Computed values

Ag3AuSn4 (space group Cmce) / SevenNet-l3i5 (machine-learned potential) / atomic volume: 23.8 A^3/atom
Br6CdMn2 (space group C2/m), ultrathin sheet, thickness of 2 layers / TM / net magnetic moment μ: 1.11 Bohr magnetons per atom
ordered Si0.5Sn0.375Ge0.125 (space group P-43m) / DFT-r2SCAN / a-axis length: 5.898 Å
Br3Ru (space group P63/mcm), neutral Cu interstitial (Cu_i), supercell size: 24 atoms / rVV10 / DOS within ~0.4 eV of EF: 0.695 states/eV per atom
Cl4ErNa(001) (space group P2/c), film 6.8 angstroms in thickness / DFT-PBEsol / VBM depth below vacuum: 7.42 eV
AlB2-type B2Cr, P-on-B substitution (PB), 12.5% P doping / DFT-PBEsol / DOS within ~0.4 eV of EF: 0.677 states/eV per atom / electron spin polarization in an energy window around EF: 39.84 % / total spin magnetic moment of the cell: 6.214 Bohr magnetons / maximum local spin moment: 1.482 Bohr magnetons
C2Hf4N3Nb(110) (space group I4mm), film 9.0 angstroms in thickness / DFT-HSE06 (remark: doubtful: it includes the strain energy of another functional's geometry) / surface energy γ: 1.57 J m⁻²
Pt7Ti (space group I4/mmm) / MEAM (force field) / min. optical phonon freq. at Γ (imag. as negative): 83.99 cm-1
Yb2H2BrCl (space group P4mm) / DFT-HSE06 / mass per unit volume: 6.664 g/cc / mean nearest-neighbour (NN) spacing: 2.534 Å / mean separation ⟨d⟩ between chlorine and its 13 closest neighbors: 3.312 Å / mean separation ⟨d⟩ between bromine and its 13 closest neighbors: 3.422 Å
Na5GaGe2 (space group P21/m), (100) surface, 11.1 Å film / WC (remark: doubtful: it includes the strain energy of another functional's geometry) / surface energy γ: 0.41 J m⁻²
ordered GaP0.5Sb0.5 (space group Cm) / DFT-HSE06 / shortest interatomic distance d_min: 2.362 Å
CuPt2Si2Sr, (10-10) surface slab, with a thickness of about 11 Å, orientation given in the ordered crystal's own axes / DFT-PBEsol / a-axis length: 4.148 Å / b-axis length: 7.172 Å / mean nearest-neighbour (NN) spacing: 2.522 Å / vertical height h between the lowest and highest atoms: 9.524 Å
LaO2(010) (space group Immm), film 13.2 angstroms in thickness / HSE12+SOC / electron affinity: 0.85 eV
RhNi4Cu4 (space group I4/mmm), (001) surface, 5.3 Å film / DFT-HSE06 (remark: doubtful) / WF: 4.27 eV
Mg4SeO3 (space group Pm-3m) / DFT-PBEsol / extinction coefficient at 193 nm: 1.049 / directionally averaged long-wavelength refractive index: 2.049 / Δn (ne − no): 0.000
Sc3GaO (space group P63/mmc) / DFT-PBEsol / B0: 98 GPa
hP16-B3W (space group P63/mmc), neutral N interstitial (N_i), supercell size: 48 atoms / DFT-r2SCAN / maximum change in position of a host atom: 0.283 Å
1T-PtS2, Bi-on-S substitution (BiS), site fraction 1/18 / HSE06+D3(BJ) / theoretical ε(lowest unoccupied) − ε(highest occupied): 0.000 eV
Al2Ni4ScTi (space group P4/mmm), W-on-Ti substitution (WTi), site fraction 1/4 / DFT (LDA) (remark: doubtful: it includes the strain energy of another functional's geometry) / substitutional energy: 1.54 eV
AgAuIn3PdY3 (space group P3), neutral Y vacancy (VY), supercell size: 27 atoms / DFT-HSE06 (remark: doubtful) / DOS within ~0.4 eV of EF: 0.422 states/eV per atom
AgBSe2, Ge substituting for B in a sheet, 1 in 8 / r2SCAN+D3(BJ) / total spin magnetic moment of the cell: 1 Bohr magnetons / maximum local spin moment: 0.137 Bohr magnetons
Ba3ScIr2O9 (space group P-3m1), Y substituting for Ba (site 1 of 2), 1 in 6 / DFT-PBEsol (remark: doubtful) / substitutional energy: -1.20 eV
AlCa2O4 (space group I4/mmm), Zn-on-Al substitution (ZnAl), site fraction 1/5 / DFT-HSE06 (remark: doubtful: the cell isn't fully relaxed) / DOS within ~0.4 eV of EF: 0.364 states/eV per atom
LuO3Y (space group R-3), Ti-on-Y substitution (TiY), site fraction 1/6 / DFT-PBEsol / total spin magnetic moment of the cell: 1 Bohr magnetons / maximum local spin moment: 0.658 Bohr magnetons
In3Ga5N8 (space group Pm), neutral In vacancy (site 2 of 3), 32-atom cell, from the pure elements / DFT-HSE06 / ΔEf: 6.01 eV
anti-B-sesquioxide-type Mg3N2 (space group C2/m), (001) surface, 10.6 Å film / DFT-HSE06 / VBM depth below vacuum: 4.06 eV
AgSe2Y(11-20) (space group P-3m1), film 16.1 angstroms in thickness / DFT-PBEsol / surface energy γ: 0.68 J m⁻²
Fe4Rh5Zn(110) (space group P4/mmm), film 4.2 angstroms in thickness / PBEsol+DMFT / largest local d moment surviving at long times in the paramagnet: 2.965 Bohr magnetons / largest instantaneous d-electron local moment: 3.095 Bohr magnetons
GaNi2Y2 (space group Immm) / DFT-HSE06 / DOS within ~0.2 eV of EF: 0.445 states/eV per atom
L11 CuPt, Mg-on-Cu substitution (MgCu), site fraction 1/16 / r2SCAN+SOC / DOS within ~0.4 eV of EF: 0.456 states/eV per atom
BaCoO6Os(11-20) (space group P312), film 7.6 angstroms in thickness / DFT-PBEsol / net magnetic moment μ: 0.19 Bohr magnetons per atom
LuHCl, C substituting for H in a sheet, 1 in 8 / DFT-PBEsol / theoretical largest gap near EF: 0.827 eV / theoretical ε(lowest unoccupied) − ε(highest occupied): 0.000 eV